Simulation summary

Calculations on CuAu-ordered GaAlN2 (P-4m2) (+1.5% biaxial strain in the (110) plane) with DFT-PBEsol yield a strain energy of 3.800 meV per atom and an average in-plane stress (tensile positive) of 3.733 GPa.

Calculations on HfZrS$_{4}$ (P-3m1) (uniaxial [1-100] strain of -2.4%) with PET-OMat-S+D3(BJ) (machine-learned potential) yield a strain energy of 4.859 meV per atom and a σ (uniaxial, tension positive) of -3.097 GPa.

Calculations on Ga$_{5}$AlAs$_{6}$ (Cm) (ε$_{biax}$ = +0.75% in the (001) plane) with DFT-PBE yield a strain energy of 1.169 meV per atom and an average in-plane stress (tensile positive) of 1.064 GPa.

With PET-MAD-S 1.6 (machine-learned potential), we obtain for Ge$_{2}$Sb$_{2}$Te$_{5}$ (Cm) (+3% [001] uniaxial strain, lateral dimensions fixed) a strain energy of 4.832 meV per atom and a σ (uniaxial, tension positive) of 1.526 GPa.